DFT results

1. rhombohedral Sr₂Y (space group R3̄m, no. 166), lattice parameters set to Sr₂Ca values: DFT-PBEsol resistivity–mean free path product in the basal plane 26.03 10⁻¹⁶ Ω m², ρ × λ parallel to the c axis 20.79 10⁻¹⁶ Ω m²
2. monoclinic PdAlTe₄ (space group C2/m, no. 12), (001)-plane biaxial strain: -1.6%: PBEsol+DMFT long-time d-shell moment in the paramagnet (maximum over sites) 0.016 μB, largest instantaneous d-shell magnetic moment 0.819 μB, effective mass enhancement 1.005
3. orthorhombic BaYAgSe₃ (space group Cmcm, no. 63): DFT (LDA) calculated energy gap 1.21 eV
4. orthorhombic CsRbLi₂Zn₂O₄ (space group C222, no. 21): DFT (r2SCAN) a 4.990 Å, b 11.75 Å, c 4.990 Å, density ρ 4.849 g/cm3, mean nearest-neighbour distance 2.233 Å, minimum distance from Cs to its nearest neighbors 3.207 Å
5. orthorhombic BeCd₂S₃ (space group Cmc2₁, no. 36): DFT (r2SCAN) density ρ 4.350 g/cm3, mean nearest-neighbour distance 2.258 Å, a 11.75 Å, b 6.797 Å, c 6.312 Å, ⟨d⟩ from the Be site to its 4 NNs 2.130 Å
6. trigonal CoNi₂In₂ (space group P3m1, no. 156): WC net spin moment 0.26 μB per atom
7. rhombohedral Ga₄AlSb₅ (space group R3m, no. 160): rMS-RPBEl (remark: doubtful: the gap is so narrow that the bands may be inverted) hole conductivity effective mass (directional harmonic mean) 0.048 m_0
8. rhombohedral CaIn₂SnO₆ (space group R3, no. 146), at 12 GPa: hybrid DFT (HSE06) calculated smallest valence-to-conduction band gap at the same k-point 3.901 eV